Calculated properties

MoNi3 (Pmmn) by HSE06 => DOS within ~0.2 eV of EF 0.458 states/eV per atom
Ba2RhPd (R3m) by HSE06 => DOS within ~0.2 eV of EF 0.471 states/eV per atom, avg. Fermi velocity vF 3.700 10⁵ m/s